Simulation summary

gas-phase reaction of Nb(N(CH₃)₂)5 with SiH₄ to form Nb(N(CH₃)₂)4(SiH₃) and HN(CH₃)₂ | transition-state theory with Eckart tunneling on r2SCAN-D4//ωB97X-D3(BJ) (remark: not checked against measurements) | log10 of the rate constant in cm³ molecule⁻¹ s⁻¹ (100 °C, high-pressure limit): -29.2 | log10 of the rate constant in cm³ molecule⁻¹ s⁻¹ (200 °C, high-pressure limit): -26.0 | log10 of the rate constant in cm³ molecule⁻¹ s⁻¹ (300 °C, high-pressure limit): -23.8 | log10 of the rate constant in cm³ molecule⁻¹ s⁻¹ (400 °C, high-pressure limit): -22.3
gas-phase silyl group transfer between Co(CH₂CHCH₂)(CO)₃ and Si₂H₆ producing Co(SiH₃)(CO)₃ and SiH₃CH₂CHCH₂ | transition-state theory with Eckart tunneling on PW6B95-D3(BJ)//ωB97X-D3(BJ) (remark: not checked against measurements; part of the path wasn't followed, so the barrier may be higher) | log10 of the rate constant in cm³ molecule⁻¹ s⁻¹ (100 °C, high-pressure limit): -26.6 | log10 of the rate constant in cm³ molecule⁻¹ s⁻¹ (200 °C, high-pressure limit): -24.1 | log10 of the rate constant in cm³ molecule⁻¹ s⁻¹ (300 °C, high-pressure limit): -22.4 | log10 of the rate constant in cm³ molecule⁻¹ s⁻¹ (400 °C, high-pressure limit): -21.2
gas-phase silyl group transfer between ZrF₄ and Si₂H₆ producing Zr(SiH₃)F₃ and SiH₃F | transition-state theory with Eckart tunneling on r2SCAN-D4//ωB97X-D3(BJ) (remark: not checked against measurements) | log10 of the rate constant in cm³ molecule⁻¹ s⁻¹ (100 °C, high-pressure limit): -32.4 | log10 of the rate constant in cm³ molecule⁻¹ s⁻¹ (200 °C, high-pressure limit): -28.5 | log10 of the rate constant in cm³ molecule⁻¹ s⁻¹ (300 °C, high-pressure limit): -25.9 | log10 of the rate constant in cm³ molecule⁻¹ s⁻¹ (400 °C, high-pressure limit): -24.0
gas-phase reaction Hf(CH3O)(MeCp)2(CH3) + cyclo[NHSiH2NHSiH2] → Hf(NHSiH2NHSiH2CH3)(CH3O)(MeCp)2, second reactant: a molecular model of a silazane ring of two Si; surface modeled: silicon nitride | transition-state theory with Eckart tunneling on PW6B95-D3(BJ)//ωB97X-D3(BJ) (remark: not checked against measurements; a structure keeps a stray imaginary mode) | log10 of the rate constant in cm³ molecule⁻¹ s⁻¹ (100 °C, high-pressure limit): -24.5 | log10 of the rate constant in cm³ molecule⁻¹ s⁻¹ (200 °C, high-pressure limit): -22.9 | log10 of the rate constant in cm³ molecule⁻¹ s⁻¹ (300 °C, high-pressure limit): -21.8 | log10 of the rate constant in cm³ molecule⁻¹ s⁻¹ (400 °C, high-pressure limit): -21.0
gas-phase addition of HI to MoOCl₄ to form Mo(OH)Cl₄I | transition-state theory with Eckart tunneling on CCSD(T)//ωB97X-D3(BJ) (remark: not checked against measurements; may be far slower at low pressure; its basis overbinds saddles with such heavy atoms, so the barrier is probably too low) | log10 of the rate constant in cm³ molecule⁻¹ s⁻¹ (100 °C, high-pressure limit): -28.6 | log10 of the rate constant in cm³ molecule⁻¹ s⁻¹ (200 °C, high-pressure limit): -25.4 | log10 of the rate constant in cm³ molecule⁻¹ s⁻¹ (300 °C, high-pressure limit): -23.3 | log10 of the rate constant in cm³ molecule⁻¹ s⁻¹ (400 °C, high-pressure limit): -21.8
gas-phase abstraction from SiHCl₃ by CF₃ to form SiCl₃ and CHF₃ | transition-state theory with Eckart tunneling on PW6B95-D3(BJ)//ωB97X-D3(BJ) | log10 of the rate constant in cm³ molecule⁻¹ s⁻¹ (100 °C, high-pressure limit): -15.3 | log10 of the rate constant in cm³ molecule⁻¹ s⁻¹ (200 °C, high-pressure limit): -15.0 | log10 of the rate constant in cm³ molecule⁻¹ s⁻¹ (300 °C, high-pressure limit): -14.7 | log10 of the rate constant in cm³ molecule⁻¹ s⁻¹ (400 °C, high-pressure limit): -14.5
gas-phase reaction SiHCl₃ + CH₃OH → SiCl₃OCH₃ + H₂ | transition-state theory with Eckart tunneling on r2SCAN-D4//ωB97X-D3(BJ) (remark: the same calculation in ωB97M-V missed its lab check on rates) | log10 of the rate constant in cm³ molecule⁻¹ s⁻¹ (100 °C, high-pressure limit): -28.2 | log10 of the rate constant in cm³ molecule⁻¹ s⁻¹ (200 °C, high-pressure limit): -25.4 | log10 of the rate constant in cm³ molecule⁻¹ s⁻¹ (300 °C, high-pressure limit): -23.5 | log10 of the rate constant in cm³ molecule⁻¹ s⁻¹ (400 °C, high-pressure limit): -22.1
gas-phase abstraction Mo(PhEt)2 + H → Mo(cyclo[C(CH2CH2)CHCHCHCHCH])(PhEt) + H2, PhEt: ethylbenzene | transition-state theory with Eckart tunneling on PW6B95-D3(BJ)//ωB97X-D3(BJ) (remark: not checked against measurements) | log10 of the rate constant in cm³ molecule⁻¹ s⁻¹ (100 °C, high-pressure limit): -15.2 | log10 of the rate constant in cm³ molecule⁻¹ s⁻¹ (200 °C, high-pressure limit): -14.3 | log10 of the rate constant in cm³ molecule⁻¹ s⁻¹ (300 °C, high-pressure limit): -13.6 | log10 of the rate constant in cm³ molecule⁻¹ s⁻¹ (400 °C, high-pressure limit): -13.1
gas-phase silylation Ru(dmpd)2 + SiH4 → Ru(SiH3)(dmpd) + Hdmpd, Hdmpd: 2,4-dimethyl-1,3-pentadiene, dmpd: 2,4-dimethylpentadienyl | transition-state theory with Eckart tunneling on PBE0-D3(BJ)//ωB97X-D3(BJ) (remark: not checked against measurements; in ωB97M-V at 300 °C it's limited by the products' separation, so only an upper bound; part of the path wasn't followed, so the barrier may be higher) | log10 of the rate constant in cm³ molecule⁻¹ s⁻¹ (100 °C, high-pressure limit): -29.8 | log10 of the rate constant in cm³ molecule⁻¹ s⁻¹ (200 °C, high-pressure limit): -24.4 | log10 of the rate constant in cm³ molecule⁻¹ s⁻¹ (300 °C, high-pressure limit): -20.9 | log10 of the rate constant in cm³ molecule⁻¹ s⁻¹ (400 °C, high-pressure limit): -18.5
ligand-exchange pathway from Al(CH₃)₂Cl + SiH₂Cl₂ to AlH(CH₃)Cl + SiHCl₂CH₃ in the gas phase | transition-state theory with Eckart tunneling on r2SCAN-D4//ωB97X-D3(BJ) (remark: not checked against measurements) | log10 of the rate constant in cm³ molecule⁻¹ s⁻¹ (100 °C, high-pressure limit): -25.5 | log10 of the rate constant in cm³ molecule⁻¹ s⁻¹ (200 °C, high-pressure limit): -23.4 | log10 of the rate constant in cm³ molecule⁻¹ s⁻¹ (300 °C, high-pressure limit): -22.1 | log10 of the rate constant in cm³ molecule⁻¹ s⁻¹ (400 °C, high-pressure limit): -21.1
the gas-phase ligand exchange Pt(MeCp)(CH3)3 + AlCl3 → Pt(MeCp)(CH3)2Cl + Al(CH3)Cl2 | transition-state theory with Eckart tunneling on ωB97M-V//ωB97X-D3(BJ) (remark: not checked against measurements) | log10 of the rate constant in cm³ molecule⁻¹ s⁻¹ (100 °C, high-pressure limit): -23.6 | log10 of the rate constant in cm³ molecule⁻¹ s⁻¹ (200 °C, high-pressure limit): -22.0 | log10 of the rate constant in cm³ molecule⁻¹ s⁻¹ (300 °C, high-pressure limit): -20.9 | log10 of the rate constant in cm³ molecule⁻¹ s⁻¹ (400 °C, high-pressure limit): -20.1
protolytic cleavage of a ligand from PtCl₂(CO)₂ by CH₃CH(CH₃)OH yielding Pt(CH₃CH(CH₃)O)Cl(CO)₂ and HCl in the gas phase | transition-state theory with Eckart tunneling on r2SCAN-D4//ωB97X-D3(BJ) (remark: the same calculation in ωB97M-V missed its lab check on rates) | log10 of the rate constant in cm³ molecule⁻¹ s⁻¹ (100 °C, high-pressure limit): -28.4 | log10 of the rate constant in cm³ molecule⁻¹ s⁻¹ (200 °C, high-pressure limit): -25.7 | log10 of the rate constant in cm³ molecule⁻¹ s⁻¹ (300 °C, high-pressure limit): -24.0 | log10 of the rate constant in cm³ molecule⁻¹ s⁻¹ (400 °C, high-pressure limit): -22.7
the gas-phase protolysis SiH(CH3)3 + HCl → SiHCl(CH3)2 + CH4 | transition-state theory with Eckart tunneling on CCSD(T)//ωB97X-D3(BJ) (remark: the same calculation in ωB97M-V missed its lab check on rates) | log10 of the rate constant in cm³ molecule⁻¹ s⁻¹ (100 °C, high-pressure limit): -35.7 | log10 of the rate constant in cm³ molecule⁻¹ s⁻¹ (200 °C, high-pressure limit): -30.9 | log10 of the rate constant in cm³ molecule⁻¹ s⁻¹ (300 °C, high-pressure limit): -27.7 | log10 of the rate constant in cm³ molecule⁻¹ s⁻¹ (400 °C, high-pressure limit): -25.5
the gas-phase oxidative addition IrH(CO)3 + H2 → IrH3(CO)3 | transition-state theory with Eckart tunneling on r2SCAN-D4//ωB97X-D3(BJ) (remark: the same calculation in ωB97M-V missed its lab check on rates; may be far slower at low pressure) | log10 of the rate constant in cm³ molecule⁻¹ s⁻¹ (100 °C, high-pressure limit): -10.4 | log10 of the rate constant in cm³ molecule⁻¹ s⁻¹ (200 °C, high-pressure limit): -10.4 | log10 of the rate constant in cm³ molecule⁻¹ s⁻¹ (300 °C, high-pressure limit): -10.3 | log10 of the rate constant in cm³ molecule⁻¹ s⁻¹ (400 °C, high-pressure limit): -10.3
gas-phase reaction MoCl₄ + CH₃OH → Mo(CH₃O)Cl₃ + HCl | transition-state theory with Eckart tunneling on ωB97M-V//ωB97X-D3(BJ) (remark: this method missed its lab check on rates) | log10 of the rate constant in cm³ molecule⁻¹ s⁻¹ (100 °C, high-pressure limit): -13.5 | log10 of the rate constant in cm³ molecule⁻¹ s⁻¹ (200 °C, high-pressure limit): -13.5 | log10 of the rate constant in cm³ molecule⁻¹ s⁻¹ (300 °C, high-pressure limit): -13.4 | log10 of the rate constant in cm³ molecule⁻¹ s⁻¹ (400 °C, high-pressure limit): -13.3
gas-phase silyl group transfer between MoCl₅ and SiH₂Cl₂ producing Mo(SiHCl₂)Cl₄ and HCl | transition-state theory with Eckart tunneling on r2SCAN-D4//ωB97X-D3(BJ) (ωB97X-V for some structures) (remark: not checked against measurements) | log10 of the rate constant in cm³ molecule⁻¹ s⁻¹ (100 °C, high-pressure limit): -26.8 | log10 of the rate constant in cm³ molecule⁻¹ s⁻¹ (200 °C, high-pressure limit): -24.3 | log10 of the rate constant in cm³ molecule⁻¹ s⁻¹ (300 °C, high-pressure limit): -22.6 | log10 of the rate constant in cm³ molecule⁻¹ s⁻¹ (400 °C, high-pressure limit): -21.5